First-principles data

formula & symmetry & case & theory & remark & result & experimental value \\
\hline
trigonal Mg3HfRh8 & P3m1 & - & vdW-DF & - & mean density of states in a window of roughly ±0.4 eV centred on EF 0.725 states/eV per atom & - \\
TiTa2SnS8 & P2/m & - & rVV10 & - & mean density of states in a window of roughly ±0.4 eV centred on EF 0.489 states/eV per atom; G_Hill 25.13 GPa; VRH Young's modulus 62.28 GPa; polycrystalline Poisson's ratio ν (Hill average) 0.239 & - \\
rhombohedral Mo3Si4C7 & R3m & under 7.5 GPa & PBEsol & doubtful: the average over energy may be far from the value at the Fermi level itself, and can even change the other way & mean density of states in a window of roughly ±0.4 eV centred on EF 0.351 states/eV per atom & - \\
orthorhombic CrSe & Cmcm & - & PBEsol & - & mean density of states in a window of roughly ±0.4 eV centred on EF 0.691 states/eV per atom; degree of spin polarisation around EF 34.18 %; largest single-site spin moment (m_max) 3.077 Bohr magnetons & CrSe (phase not stated): ordered moment = 2.9 μB (for Cr, in the basal plane, only the component perpendicular to c; non-collinear umbrella structure, total moment is larger, neutron diffraction) \\
tetragonal Sc2CrCo9 & P4/mmm & - & PBEsol & doubtful & mean density of states in a window of roughly ±0.4 eV centred on EF 1.308 states/eV per atom; degree of spin polarisation around EF -54.30 %; largest single-site spin moment (m_max) 1.294 Bohr magnetons & - \\
W2Re2S5Te3 & P3m1 & +2% biaxial strain in the (0001) plane & LDA & - & mean density of states in a window of roughly ±0.4 eV centred on EF 0.416 states/eV per atom & - \\
tetragonal Zr8Rh2FeNi & P42_12 & biaxial ε∥ = -0.75%, (001) plane & r2SCAN & - & mean density of states in a window of roughly ±0.4 eV centred on EF 1.073 states/eV per atom; E(ε) − E(0) 1.715 meV per atom; half-trace of the in-plane stress tensor (compression negative) -1.947 GPa & - \\
trigonal Ba2SrAl2SnS9 & P-3m1 & - & rSCAN & - & mean density of states in a window of roughly ±0.4 eV centred on EF 0.508 states/eV per atom & - \\